a Ga dangling bond (backed by three N) with added NH2 near the interface of Al2O3 on Al0.25Ga0.75N(0001) (0.8 Å deep in Al0.25Ga0.75N, interface 1, Ga-face (0001) Al0.25Ga0.75N/Al2O3) was studied in HISS (remark: one site in one model; the site was built around H, so may be tight; a lower structure may be missing; the passivant also bonds to other atoms; its depth differs with its charge; not checked against measurements), where its binding energy (positive if bound) relative to a free NH2 radical (charge 0 before and after) equals 3.29 eV, its binding energy (positive if bound) relative to a free NH2 radical (Fermi level at the VBM of Al0.25Ga0.75N) equals 1.98 eV, its binding energy (positive if bound) relative to a free NH2 radical (Fermi level at mid-gap of Al0.25Ga0.75N) equals 2.10 eV and its binding energy (positive if bound) relative to a free NH2 radical (Fermi level at the CBM of Al0.25Ga0.75N) equals 2.68 eV.
a Si dangling bond (backed by two N and one O) with an added NH2 near the Si2N2O/Si(001) interface (3.4 Å from interface 2 on the amorphous Si2N2O side) was studied in HISS (remark: one site in one model; the site was built around H, so may be tight; a lower structure may be missing; the passivant also bonds to other atoms; not checked against measurements), where its binding energy (positive if bound) relative to a free NH2 radical (charge 0 before and after) equals 3.58 eV, its binding energy (positive if bound) relative to a free NH2 radical (Fermi level at the VBM of Si) equals 1.59 eV, its binding energy (positive if bound) relative to a free NH2 radical (Fermi level at mid-gap of Si) equals 2.29 eV and its binding energy (positive if bound) relative to a free NH2 radical (Fermi level at the CBM of Si) equals 3.00 eV.